DFT results

| formula | case | theory | remark | result |
|---|---|---|---|---|
| clean (100)-oriented MgO surface | W atom (bonded to 4 N, and to O of the surface) of intact adsorbed W(NtBu)2(NMe2)2, adsorbed at a surface density of 0.57 × 10¹⁴ per cm² | r2SCAN ΔSCF on r2SCAN+rVV10 geometries | not checked against measurements; less sure for a transition metal in a compound | core-level W 4f7/2 binding-energy shift (relative to W bonded to 4 N in gaseous W(NtBu)2(NMe2)2) -0.21 eV; initial-state part of the W 4f7/2 shift (relative to W bonded to 4 N in gaseous W(NtBu)2(NMe2)2) 0.62 eV; final-state (screening) part of the W 4f7/2 shift (relative to W bonded to 4 N in gaseous W(NtBu)2(NMe2)2) -0.83 eV |
| AlN(10-10) fully covered with Al-NH2 and N-H groups (one NH2 per top Al, one H per top N) | W atom (in F5W; bonded to 5 F, and to 2 N of the surface) of reacted WF6 (split into F5H2NW (with NH2 from the slab, on N) and F (on Al)), adsorbed at a surface density of 1.08 × 10¹⁴ per cm² | HSE06 ΔSCF on r2SCAN+rVV10 geometries | not checked against measurements; other products may be lower; less sure, as electrons probably drifted into a level that the hole pulls down; less sure for a transition metal in a compound | ΔE_B(W 4f7/2) relative to W bound to 6 F in WF6(g) -5.03 eV |
| β-Si3N4(0001) surface with 6.0 NH2 and 6.0 NH groups per nm² | W atom (in Cl3H3N2W; bonded to N and 3 Cl, and to N of the surface) of the adsorbed product of the step N-WCl4* + N2H4 → N-WCl3(NHNH2)* + HCl (earlier: WCl5 binds at N-H and loses Cl as HCl), adsorbed at a surface density of 0.67 × 10¹⁴ per cm² | PBEsol ΔSCF on r2SCAN+rVV10 geometries | not checked against measurements; the product may have lower forms; about the mean of a spin-split line; less sure for a transition metal in a compound | ΔE_B(W 4f7/2) relative to W bound to 6 F in WF6(g) -8.42 eV |
| am-InGaZnO4 with a surface OH concentration of 6.9 per nm² | W atom (in C8H19N2OW; bonded to 2 N and O, and to 2 O of the surface) of the adsorbed product of the step O-W(NtBu)2(NMe2)* + H2O → O-W(NtBu)2(OH)* + HNMe2 (earlier: W(NtBu)2(NMe2)2 binds at O-H and loses NMe2 as HNMe2), adsorbed at a surface density of 0.86 × 10¹⁴ per cm² | r2SCAN ΔSCF on r2SCAN+rVV10 geometries | not checked against measurements; one small patch, and a learned potential made the glass; the surface is metastable, as it has a lower form; the product may have lower forms; less sure for a transition metal in a compound | core-level W 4f7/2 binding-energy shift (relative to W bonded to 4 N in gaseous W(NtBu)2(NMe2)2) 0.83 eV; initial-state part of the W 4f7/2 shift (relative to W bonded to 4 N in gaseous W(NtBu)2(NMe2)2) 1.64 eV; final-state (screening) part of the W 4f7/2 shift (relative to W bonded to 4 N in gaseous W(NtBu)2(NMe2)2) -0.81 eV |
| monoclinic HfO2(-111) hydroxylated to 2.3 bridged and 2.3 terminal OH groups/nm² | W atom (in Cl4W; bonded to 4 Cl, and to 2 O of the surface) of the adsorbed product of the step O-H* + WCl5 → O-WCl4* + HCl, adsorbed at a surface density of 0.76 × 10¹⁴ per cm² | r2SCAN ΔSCF on r2SCAN+rVV10 geometries | not checked against measurements; the product may have lower forms; about the mean of a spin-split line; less sure for a transition metal in a compound | ΔE_B(W 4f7/2) relative to W bound to 6 F in WF6(g) -6.26 eV; initial-state part of BE(W 4f7/2) − BE(4f7/2 of W bonded to 6 F in WF6 gas) -4.12 eV; final-state term of ΔBE(W 4f7/2) vs. gas-phase WF6 (reference W bonded to 6 F) -2.14 eV |
| pristine Mo(110) | W atom (in Cl3OW; bonded to O and 3 Cl, and to 2 Mo of the surface) of reacted WOCl4 (split into Cl3OW (on Mo) and Cl (on Mo)), adsorbed at a surface density of 0.89 × 10¹⁴ per cm² | PBEsol ΔSCF on r2SCAN+rVV10 geometries | not checked against measurements; other products may be lower; less sure for a transition metal in a compound | work-function-corrected W 4f7/2 binding-energy shift (φ of the adsorbate-free surface added) relative to W coordinated by O and 4 Cl in the free WOCl4 molecule -5.69 eV |